{"compound": "beta-Ga2O3", "system": "interstitial nitrogen, charge 0, spin 1/2, about C1 symmetry, nucleus: O with 1 N at 1.32 Å and 1 Ga at 1.90 Å, 1.32 Å from the atom with the most spin", "method": "HSE06", "Fermi contact hyperfine coupling a_iso of ¹⁷O [MHz]": -27.7, "anisotropic part b of the ¹⁷O hyperfine interaction (A∥ = a_iso + 2b) [MHz]": -45.7, "spin density integrated over the atom's Voronoi cell [electrons]": 0.246, "s-orbital spin population in the atom's PAW sphere [electrons]": 0.005, "integrated p spin density inside the atomic PAW sphere [electrons]": 0.201}
{"compound": "C-type Y2O3", "system": "nitrogen atom occupying an oxygen lattice site, charge +3, spin 1, about C1 symmetry, nucleus: O with 4 Y at 2.24 to 2.35 Å, 2.94 Å from the atom with the most spin", "method": "DD-PBE0 on HSE06 geometries", "remark": "this charge is never the stable one", "Fermi contact hyperfine coupling a_iso of ¹⁷O [MHz]": -1.02, "anisotropic part b of the ¹⁷O hyperfine interaction (A∥ = a_iso + 2b) [MHz]": -1.26, "¹⁷O C_Q [MHz]": -0.81, "spin density integrated over the atom's Voronoi cell [electrons]": 0.011}
{"compound": "α-quartz SiO2", "system": "vanadium atom occupying a silicon lattice site, charge 0, spin 1/2, about C2 symmetry, nucleus: O with 1 Si at 1.61 Å and 1 V at 1.77 Å, 1.77 Å from the atom with the most spin, mean of 2 alike", "method": "HSE06", "Fermi contact hyperfine coupling a_iso of ¹⁷O [MHz]": 4.74, "anisotropic part b of the ¹⁷O hyperfine interaction (A∥ = a_iso + 2b) [MHz]": -6.24, "¹⁷O C_Q [MHz]": -3.62, "electric field gradient asymmetry parameter": 0.65, "spin density integrated over the atom's Voronoi cell [electrons]": 0.021, "s-orbital spin population in the atom's PAW sphere [electrons]": -0.001}
{"compound": "corundum (Al2O3)", "system": "defect pair of interstitial hydrogen and a fluorine atom occupying an oxygen lattice site, charge -1, spin 1/2, about C1 symmetry, nucleus: O with 4 Al at 1.79 to 2.06 Å, 1.88 Å from the atom with the most spin", "method": "DD-PBE0 on HSE06 geometries", "remark": "this charge is never the stable one", "Fermi contact hyperfine coupling a_iso of ¹⁷O [MHz]": -194, "anisotropic part b of the ¹⁷O hyperfine interaction (A∥ = a_iso + 2b) [MHz]": -12.7, "¹⁷O C_Q [MHz]": 1.77, "spin density integrated over the atom's Voronoi cell [electrons]": 0.100}
{"compound": "monoclinic HfZrO4", "space_group": "Pc", "system": "defect pair of interstitial hydrogen and a fluorine atom occupying an oxygen lattice site, polar orthorhombic phase, Hf and Zr in alternate (001) planes, charge -1, spin 1/2, on the O site with 1 Hf and 2 Zr at a mean 2.11 Å, about C1 symmetry, nucleus: O with 2 Hf at 2.04 to 2.08 Å, 1 Zr at 2.17 Å and 1 H at 2.32 Å, 3.38 Å from the atom with the most spin", "method": "r²SCAN on HSE06 geometries", "remark": "this charge is never the stable one; in a test radical the isotropic part was over 25% off the all-electron value", "Fermi contact hyperfine coupling a_iso of ¹⁷O [MHz]": -15.3, "anisotropic part b of the ¹⁷O hyperfine interaction (A∥ = a_iso + 2b) [MHz]": -4.94}
{"compound": "monoclinic InGaZnO4", "space_group": "P2/m", "system": "platinum atom occupying a gallium lattice site, Ga and Zn ordered in rows, charge +2, spin 1/2, about C1 symmetry, nucleus: O with 1 Pt at 1.91 Å, 1 Ga at 1.93 Å and 1 Zn at 2.11 Å, 1.91 Å from the atom with the most spin", "method": "HSE06", "Fermi contact hyperfine coupling a_iso of ¹⁷O [MHz]": -33.0, "anisotropic part b of the ¹⁷O hyperfine interaction (A∥ = a_iso + 2b) [MHz]": -22.7, "¹⁷O C_Q [MHz]": 9.94, "electric field gradient asymmetry parameter": 0.51, "spin density integrated over the atom's Voronoi cell [electrons]": 0.128, "s-orbital spin population in the atom's PAW sphere [electrons]": 0.004}
{"compound": "baddeleyite (ZrO2)", "system": "interstitial hydrogen, charge 0, spin 1/2, about C1 symmetry, nucleus: O with 4 Zr at 2.15 to 2.26 Å, 3.88 Å from the atom with the most spin", "method": "PBEsol on HSE06 geometries", "remark": "this charge is never the stable one", "Fermi contact hyperfine coupling a_iso of ¹⁷O [MHz]": 0.21, "anisotropic part b of the ¹⁷O hyperfine interaction (A∥ = a_iso + 2b) [MHz]": -2.75, "¹⁷O C_Q [MHz]": -0.54, "spin density integrated over the atom's Voronoi cell [electrons]": 0.030}
{"compound": "Si2N2O", "space_group": "Cmc21", "system": "P on Si's site, charge -2, spin 1/2, about C1 symmetry, nucleus: O with 1 Si at 1.62 Å and 1 P at 1.63 Å, 1.63 Å from the atom with the most spin", "method": "HSE06", "remark": "this charge is never the stable one", "Fermi contact hyperfine coupling a_iso of ¹⁷O [MHz]": -6.42, "anisotropic part b of the ¹⁷O hyperfine interaction (A∥ = a_iso + 2b) [MHz]": -9.89, "¹⁷O C_Q [MHz]": -5.35, "electric field gradient asymmetry parameter": 0.57, "spin density integrated over the atom's Voronoi cell [electrons]": 0.061, "s-orbital spin population in the atom's PAW sphere [electrons]": 0.001}